orthorhombic PbHfS₃ (Pnma), temperature: 300, carriers: holes, doping: 19
functional: r2SCAN meta-GGA
μ_h (AMSET, 300 K, second-best axis): 15 cm² V⁻¹ s⁻¹
POP share of the total hole scattering rate at 300 K (pure crystal): 98 %
polar optical phonon scattering rate of holes in the pure crystal at 300 K: 151.3 per ps
μ_p from AMSET at 300 K and 10¹⁹ holes/cm³: 12 cm² V⁻¹ s⁻¹
σ (p = 10¹⁹ cm⁻³, 300 K, AMSET): 19 S/cm
p-type PF_max (AMSET, best axis, 300 K): 6.9 μW/(cm K²)

tetragonal AgCd₂AlSe₄ (I4̄2m), temperature: 300, carriers: holes, doping: 19
functional: r2SCAN meta-GGA
μ_h (AMSET, 300 K, second-best axis): 9 cm² V⁻¹ s⁻¹
POP share of the total hole scattering rate at 300 K (pure crystal): 94 %
polar optical phonon scattering rate of holes in the pure crystal at 300 K: 133.6 per ps
μ_p from AMSET at 300 K and 10¹⁹ holes/cm³: 12 cm² V⁻¹ s⁻¹
σ (p = 10¹⁹ cm⁻³, 300 K, AMSET): 19 S/cm
p-type PF_max (AMSET, best axis, 300 K): 22.8 μW/(cm K²)

ZnIn2SnO6 (R3), temperature: 300, carriers: holes, doping: 19
functional: r2SCAN meta-GGA
μ_h (AMSET, 300 K, second-best axis): 4 cm² V⁻¹ s⁻¹
POP share of the total hole scattering rate at 300 K (pure crystal): 88 %
polar optical phonon scattering rate of holes in the pure crystal at 300 K: 116.5 per ps
μ_p from AMSET at 300 K and 10¹⁹ holes/cm³: 2 cm² V⁻¹ s⁻¹
σ (p = 10¹⁹ cm⁻³, 300 K, AMSET): 4 S/cm
p-type PF_max (AMSET, best axis, 300 K): 6.4 μW/(cm K²)

tetragonal ZnBeSe₂ (I4̄2d), temperature: 300, carriers: holes, doping: 19
functional: r2SCAN meta-GGA
μ_h (AMSET, 300 K, second-best axis): 53 cm² V⁻¹ s⁻¹
POP share of the total hole scattering rate at 300 K (pure crystal): 95 %
polar optical phonon scattering rate of holes in the pure crystal at 300 K: 47.9 per ps
μ_p from AMSET at 300 K and 10¹⁹ holes/cm³: 49 cm² V⁻¹ s⁻¹
σ (p = 10¹⁹ cm⁻³, 300 K, AMSET): 78 S/cm
p-type PF_max (AMSET, best axis, 300 K): 14.7 μW/(cm K²)